At the r²SCAN level, hexagonal Os<sub>3</sub>Th<sub>7</sub> (P6<sub>3</sub>mc) shows a closest Th–Os contact distance of 2.85 Å.

At the r²SCAN level, Ba5Sn2As (I4/mcm) shows a first-neighbor distance r(Sn–Sn) of 2.95 Å, a closest Ba–Sn contact distance of 3.59 Å and a closest Ba–As contact distance of 3.70 Å.

At the r2SCAN+rVV10 level, monoclinic PuPdRbTe<sub>3</sub> (P2<sub>1</sub>/m) shows a closest Pd–Te contact distance of 2.65 Å, a closest Pu–Te contact distance of 3.04 Å and a closest Rb–Te contact distance of 3.63 Å.

At the r²SCAN level, orthorhombic Be<sub>3</sub>Ni<sub>2</sub>Co (Cmmm) shows a closest Co–Be contact distance of 2.20 Å and a closest Ni–Be contact distance of 2.22 Å.

At the r2SCAN+rVV10 level, triclinic C<sub>26</sub>H<sub>28</sub>N<sub>6</sub> (P-1) shows a closest C–H contact distance of 1.08 Å and a closest C–N contact distance of 1.34 Å.

According to r2SCAN+U, monoclinic Co<sub>3</sub>NiO<sub>8</sub> (C2/m) has a closest Co–O contact distance of 1.85 Å and a closest Ni–O contact distance of 1.86 Å.

According to r²SCAN, orthorhombic RuLaGe<sub>2</sub> (Pnma) has a closest Ru–Ge contact distance of 2.41 Å and a closest La–Ge contact distance of 3.10 Å.

At the r²SCAN level, tetragonal GaPt<sub>4</sub>Ca<sub>2</sub>Si<sub>3</sub> (P-4m2) shows a closest Pt–Si contact distance of 2.37 Å, a closest Pt–Ga contact distance of 2.50 Å and a closest Ca–Pt contact distance of 3.18 Å.

According to r²SCAN, Y2Ni2Ga (C2/c) has a first-neighbor distance r(Ni–Ni) of 2.43 Å, a closest Ni–Ga contact distance of 2.53 Å and a closest Y–Ni contact distance of 2.83 Å.

At the r²SCAN level, rhombohedral Rb<sub>2</sub>SiTe<sub>3</sub>O<sub>12</sub> (R-3m) shows a closest Si–O contact distance of 1.78 Å, a closest Te–O contact distance of 1.87 Å and a closest Rb–O contact distance of 2.99 Å.

According to r²SCAN, rhombohedral Nb<sub>6</sub>SrTl<sub>2</sub>Cl<sub>18</sub> (R-3) has a closest Nb–Cl contact distance of 2.46 Å, a closest Sr–Cl contact distance of 2.92 Å and a closest Tl–Cl contact distance of 3.32 Å.

According to r2SCAN+rVV10, tetragonal Ra<sub>2</sub>BrCl<sub>3</sub> (P-4m2) has a closest Ra–Cl contact distance of 3.25 Å and a closest Ra–Br contact distance of 3.31 Å.

According to r²SCAN, monoclinic CaSr<sub>4</sub>Ba (C2/m) has a first-neighbor distance r(Sr–Sr) of 4.16 Å, a closest Sr–Ca contact distance of 4.17 Å and a closest Ba–Sr contact distance of 4.25 Å.

According to r²SCAN, rhombohedral VMgKO<sub>4</sub> (R-3) has a closest V–O contact distance of 1.68 Å, a closest Mg–O contact distance of 2.07 Å and a closest K–O contact distance of 2.68 Å.

According to r²SCAN, orthorhombic Au<sub>6</sub>Sc<sub>5</sub>Ca (Immm) has a closest Sc–Au contact distance of 2.85 Å and a closest Ca–Au contact distance of 3.06 Å.

According to r2SCAN+rVV10, orthorhombic In<sub>3</sub>Te (Imma) has a closest In–Te contact distance of 2.98 Å and a first-neighbor distance r(In–In) of 3.04 Å.

At the r2SCAN+rVV10 level, Sr2CaPt (Cmcm) shows a closest Ca–Pt contact distance of 2.88 Å and a closest Sr–Pt contact distance of 3.18 Å.

At the r2SCAN+U level, RbMn(CO3)2 (P-1) shows a closest C–O contact distance of 1.26 Å, a closest Mn–O contact distance of 1.94 Å and a closest Rb–O contact distance of 2.86 Å.

At the r²SCAN level, hexagonal Ga<sub>6</sub>Ni<sub>4</sub>Ca (P-6m2) shows a closest Ni–Ga contact distance of 2.40 Å and a closest Ca–Ga contact distance of 3.07 Å.

According to r²SCAN, FrKN4 (I41/amd) has a first-neighbor distance r(N–N) of 1.16 Å, a closest K–N contact distance of 2.76 Å and a closest Fr–N contact distance of 3.37 Å.

According to r2SCAN+rVV10, trigonal Ba<sub>6</sub>N<sub>3</sub>HCl<sub>2</sub> (P-3m1) has a closest Ba–N contact distance of 2.76 Å, a closest Ba–H contact distance of 3.01 Å and a closest Ba–Cl contact distance of 3.30 Å.

According to r²SCAN, rhombohedral Mn<sub>4</sub>V<sub>3</sub>Si (R-3m) has a closest V–Mn contact distance of 2.53 Å and a closest Mn–Si contact distance of 2.58 Å.

According to r²SCAN, orthorhombic Ir<sub>5</sub>Cr<sub>3</sub> (Amm2) has a closest Cr–Ir contact distance of 2.65 Å.

According to r²SCAN, tetragonal AuSrSi<sub>3</sub> (I4mm) has a closest Au–Si contact distance of 2.52 Å and a closest Sr–Si contact distance of 3.27 Å.